DFT results

## Tl3GaF6 (space group P21/c)
DFT-PBE results
E$_{f}$: -2.16 eV per atom